Compound, Case, Theory, Remark, Result
SiCl₃CH₂CHCH₂(a) → SiCl₂CH₂CHCH₂(a) + Cl(a) on CoSi(100)-Co/Si, -, harmonic transition-state theory on RPBE//rev-vdW-DF2, DFT didn't follow the whole path, "log10 of the backward rate constant in s⁻¹ (300 °C, per site at unit coverages) -1.1; log10 of the reaction probability per collision from the gas (300 °C) -10.4"
epitaxial Zr strained to the in-plane lattice of Ti(0001), -, rev-vdW-DF2, the same calculation in r2SCAN+rVV10 missed its lab check on wetting; the slab's magnetism may be an artefact, energy per atom to add monolayer 3 from the unstrained bulk metal 0.13 eV
amorphous InGaZnO₄ with 6.9 OH groups/nm², "surface Ga atom (bonded to 3 O, and to Cl of the adsorbate; 1.1 Å below the adsorbate-free surface's top heavy atom) beside reacted MoO2Cl2 (split into ClMoO2 (on O) and Cl (on Ga)), θ = 0.86 nm⁻²", r²SCAN on r²SCAN+rVV10 geometries, "one small patch, and a learned potential made the glass; the surface is metastable, as it has a lower form; other products may be lower", "Bader charge of Ga (ground state) 1.83 e; Bader charge of Ga (with the core hole, counting its charge) 2.20 e"
gaseous CoF, name: cobalt monofluoride, r²SCAN-D4//ωB97X-D3(BJ), not checked against measurements, anion vertical detachment energy 1.66 eV
gaseous CH2F, name: fluoromethyl radical, ωB97X-D3(BJ), -, harmonic wavenumber (mode 1 of 6 in ascending order) 553 cm-1; harmonic wavenumber (mode 2 of 6 in ascending order) 1181 cm-1; harmonic wavenumber (mode 3 of 6 in ascending order) 1206 cm-1; harmonic wavenumber (mode 4 of 6 in ascending order) 1475 cm-1; harmonic wavenumber (mode 5 of 6 in ascending order) 3154 cm-1; harmonic wavenumber (mode 6 of 6 in ascending order) 3308 cm-1
amorphous ternary oxide containing indium and gallium in a mole ratio of 2 to 1, "Ga atom (bonded to 4 O; 3.14 Å from the defect) at an O vacancy (charge +2; the missing O was bonded to 1 In and 2 Ga; nearest metals Ga at 2.3 Å, Ga at 2.4 Å, In at 2.4 Å, Ga at 3.1 Å and Ga at 3.1 Å)", r²SCAN, "not checked against measurements; a learned potential made the glass; the structure isn't a minimum in HSE06; includes a lasting rearrangement of the glass; without the cell's charged background, about 0.2 eV higher per unit of positive charge; with the core hole its sign may differ", initial-state Ga 1s binding-energy shift (relative to its element's mean in the defect-free film) -0.25 eV; initial-state Ga 1s binding-energy shift (relative to the same atom without the defect) 0.07 eV
clean amorphous Al₂O₃ surface, "C atom (bonded to 3 H and Al; one of 2 alike) of intact adsorbed AlMe2Cl, θ = 0.90 nm⁻²", HSE06 ΔSCF on r²SCAN+rVV10 geometries, "its lab check passed, but had no case like this; one small patch, and a learned potential made the glass; at best metastable, as a reacted form is lower", "core-level C 1s binding energy (from the vacuum level of the adsorbate-free surface, calibrated to one measured line) 288.90 eV"
oxygen vacancy near the Al₂O₃/Si(001) interface, "Al₂O₃/Si(001) interface 1 (upper Si face), 4.3 Å into the a-Al₂O₃, site coordinated by 3 Al", HSE, one site in one model, "net spin moment (charge state 0) 0.00 μB; shortest distance across the vacancy, Al-Al (charge state 0) 2.81 Å"